Simulation summary

- gas-phase oxidative addition Ru(C2H5)Cp(CO) + HI → RuH(C2H5)CpI(CO): transition-state theory with Eckart tunneling on PBE0-D3(BJ)//ωB97X-D3(BJ) (remark: the same calculation in ωB97M-V missed its lab check on rates; may be far slower at low pressure) log10 k at 100 °C (high-pressure limit, k in cm³ molecule⁻¹ s⁻¹) -15.3, log10 k at 200 °C (high-pressure limit, k in cm³ molecule⁻¹ s⁻¹) -14.8, log10 k at 300 °C (high-pressure limit, k in cm³ molecule⁻¹ s⁻¹) -14.5, log10 k at 400 °C (high-pressure limit, k in cm³ molecule⁻¹ s⁻¹) -14.2